Q: What does DFT-r2SCAN give for rhombohedral AgScNa2Cl6 in #146?
A: The unit cell dimension a is 6.810 Å and the c lattice constant is 18.08 Å.

Q: What does DFT-r2SCAN give for a neutral vacancy on the Bi sublattice (V_Bi) in rhombohedral AlFeBi2O6 in #148 (40-atom cell) (remark: not the ground state)?
A: The net magnetic moment of the simulation cell (spin only) is 17 Bohr magnetons and the highest spin moment of any atom is 3.869 Bohr magnetons.

Task: estimate the OFR2 result for C at the As position (C_As) (3-fold site) in monoclinic As2Se3 in #12 (1 in 12).
Answer: theoretical HOMO-LUMO energy gap ΔE_HL 0.000 eV

Task: estimate the DFT-r2SCAN result for P at the N position (P_N) (next to 3 Ga and 1 In) in monoclinic Ga3InN3As in #8 (1 in 12).
Answer: substitution energy E_sub -0.23 eV

Q: What does DFT-PBEsol give for rhombohedral Al4Cu3 in #166?
A: The formation energy per atom is -0.10 eV per atom.

Task: estimate the vdW-DF3-opt1 result for a (001) slab of NbZr4C4 (about 9 Å thick (on the ordered crystal's own axes), with Ge for the outermost C).
Answer: electron work function 4.60 eV

Task: estimate the r2SCAN-L result for tetragonal PtVHf2N in #123.
Answer: D(E) averaged from about 0.4 eV below to about 0.4 eV above E_F 0.721 states/eV per atom

Q: What does r2SCAN+rVV10 give for a neutral vacancy on the Pt sublattice (V_Pt) (site 3 of 4) in monoclinic Pt4SSe6Te in #8 (24-atom cell, from the pure elements)?
A: The E_form is 3.33 eV.